Computed values

monoclinic Pb5SrTe6 [C2/m, monoclinic] (+3% (001) biaxial strain, out-of-plane dimension fixed) was studied in DFT (r2SCAN), where its hole mass (harmonic mean over directions) equals 0.225 m_e, its energy relative to the unstrained cell equals 16.61 meV/atom and its mean in-plane stress, positive in tension equals 2.357 GPa.